Calculated properties

Q: What does MACE-MPA-0 (machine-learned potential) give for ordered ScHf0.5Zr0.5Co2In (Amm2, orthorhombic)?
A: The K0 is 101 GPa.

Q: What does PBE+D3(BJ) give for Sb2SSeI2 (P21/m, monoclinic)?
A: The K0 is 22 GPa.

Task: estimate the GGA-PBEsol result for ordered Na0.75Li0.25AlO2 (C2, monoclinic).
Answer: K0 81 GPa

Task: estimate the GFN1-xTB (tight binding) result for ordered In0.5Ga0.5N (P-4m2, tetragonal).
Answer: K0 87 GPa

Task: estimate the PET-MAD-S 1.6 (machine-learned potential) result for Hf2Ti2CN3 (R-3m, rhombohedral).
Answer: K0 221 GPa

Task: estimate the MEAM (force field) result for PdNi4 (R-3m, rhombohedral).
Answer: K0 187 GPa

Task: estimate the GGA-PBE result for HgSbAsO6 (P312, trigonal).
Answer: K0 111 GPa

Q: What does GGA-PBE give for ordered Mg0.25Cd0.25Zn0.5O (Amm2, orthorhombic)?
A: The K0 is 104 GPa.

Q: What does GGA-PBEsol give for Ca6As3BrCl2 (P31m, trigonal)?
A: The K0 is 36 GPa.

Q: What does PET-OMAD-S (machine-learned potential) give for Ta2AsP (Imm2)?
A: The K0 is 191 GPa.

Q: What does GGA-PBEsol give for YScInN3 (P3m1)?
A: The K0 is 185 GPa.

Q: What does PET-OMat-S (machine-learned potential) give for Pt2GeSi (P21/m)?
A: The K0 is 154 GPa.

Task: estimate the GGA-PBEsol result for CdHgTe2 (P-4m2).
Answer: K0 42 GPa

Q: What does Stillinger-Weber (force field) give for Cd3HgTeS3 (Cm)?
A: The K0 is 57 GPa.

Q: What does MACE-MPA-0 (machine-learned potential) give for In3Al4PAs6 (Cm, monoclinic)?
A: The K0 is 69 GPa.

Q: What does PET-OMat-S (machine-learned potential) give for Th3Co3Sn2Pb (Amm2, orthorhombic)?
A: The K0 is 104 GPa.